With r2SCAN, we obtain for RbSbTeO6 (#149) a calculated smallest same-k valence-to-conduction gap with SOC of 3.66 eV. With r2SCAN, we obtain for Ra3In2UO9 (#164) a calculated smallest same-k valence-to-conduction gap with SOC of 1.51 eV.